Computed values

We ran DFT-PBEsol on CuNiSn (P4$_2$/mmc, #131) and found that its formation energy from the elements is -0.10 eV per atom.
We ran MACE-MPA-0 (machine-learned potential) on CoPd$_5$GeSi$_2$ (Amm2, #38) and found that its formation energy from the elements is -0.55 eV per atom.
When Sr4PbTeSe4 (I4/m) is calculated with r2SCAN+rVV10, the formation energy from the elements is -1.97 eV per atom.
We ran DFT-r2SCAN on KScO$_2$ (R3m, #160) and found that its formation energy from the elements is -3.03 eV per atom.
We ran optB86b-vdW on BaAu$_2$P$_2$ (P2$_1$/m, #11) (remark: doubtful: it includes the strain energy of another functional's geometry) and found that its formation energy from the elements is -0.53 eV per atom.
We ran DFT-PBEsol on AgHg$_2$InTe$_3$Se (Cm, #8) and found that its formation energy from the elements is -0.21 eV per atom.
When W$_2$CoIrNi$_2$Si$_6$ (Fmm2, #42) is calculated with rVV10 (remark: doubtful: it includes the strain energy of another functional's geometry), the formation energy from the elements is -0.10 eV per atom.
We ran WC on RbCu3SSe (P3m1) and found that its formation energy from the elements is -0.36 eV per atom.
We ran r2SCAN+SOC on Ti3CuAl2 (P4/mmm) and found that its formation energy from the elements is -0.33 eV per atom.
When La4Ni3PtZn2 (Cm) is calculated with DFT-r2SCAN, the formation energy from the elements is -0.50 eV per atom.
We ran DFT-HSE06 on Au$_4$PdSn$_3$ (Pmm2, #25) and found that its formation energy from the elements is -0.08 eV per atom.
When Ti$_2$Sn$_3$S$_4$Se$_6$ (P3m1, #156) is calculated with rVV10, the formation energy from the elements is -0.67 eV per atom.
When orthorhombic Cs2AgNbSe4 (Fddd, orthorhombic) is calculated with N12, the formation energy from the elements is -0.90 eV per atom.
We ran SevenNet-0 (machine-learned potential) on MnHgS$_2$ (P3m1, #156) and found that its formation energy from the elements is -0.33 eV per atom.
We ran BEEF-vdW on TaZnAl$_2$ (I4/mmm, #139) and found that its formation energy from the elements is -0.18 eV per atom.
When Ni5AuSn2 (Amm2) is calculated with DFT-r2SCAN, the formation energy from the elements is -0.05 eV per atom.
We ran PET-OMat-S (machine-learned potential) on Ti$_3$Mg$_2$ (R$\bar{3}$m, #166) and found that its formation energy from the elements is 0.23 eV per atom.
We ran optB86b-vdW on Sr2Cu2Ga (Immm) (remark: doubtful: it includes the strain energy of another functional's geometry) and found that its formation energy from the elements is -0.22 eV per atom.
When In$_3$GaAl$_2$N$_6$ (P3m1, #156) is calculated with DFT-r2SCAN, the formation energy from the elements is -0.58 eV per atom.
We ran WC on CoCuAl2 (Cmme) (remark: doubtful: it includes the strain energy of another functional's geometry) and found that its formation energy from the elements is -0.40 eV per atom.
When In$_2$SnSe$_5$ (P1, #1) is calculated with DFT-HSE06, the formation energy from the elements is -0.48 eV per atom.
When ScCuNiSn (F$\bar{4}$3m, #216) is calculated with DFT-PBEsol, the formation energy from the elements is -0.50 eV per atom.
We ran RPA@r2SCAN on TaRuCoZn (F$\bar{4}$3m, #216) and found that its formation energy from the elements is -0.29 eV per atom.
When AgPd$_5$Al$_4$ (P4/mmm, #123) is calculated with DFT-r2SCAN, the formation energy from the elements is -0.79 eV per atom.
We ran DFT-r2SCAN on ZrTiSi (P4/nmm, #129) and found that its formation energy from the elements is -0.83 eV per atom.
When Rb2LiAgThO4 (Cm) is calculated with DFT (LDA), the formation energy from the elements is -2.28 eV per atom.
When TaWCN (Pm, #6) is calculated with MACE-MPA-0 (machine-learned potential), the formation energy from the elements is -0.43 eV per atom.
When K$_4$Ca$_2$Cd$_2$BiSb$_3$ (Fmm2, #42) is calculated with PET-MAD-S 1.6 (machine-learned potential), the formation energy from the elements is -0.78 eV per atom.
When NbWMoSi$_6$ (Fmm2, #42) is calculated with DFT-r2SCAN, the formation energy from the elements is -0.40 eV per atom.
We ran DFT-HSE06 on Ti4RuCu (P4/mmm) and found that its formation energy from the elements is -0.36 eV per atom.
We ran DFT-PBEsol on MgZn2S3 (P63mc) and found that its formation energy from the elements is -1.01 eV per atom.
We ran DFT (LDA) on Sr$_3$SiO (Imma, #74) and found that its formation energy from the elements is -1.67 eV per atom.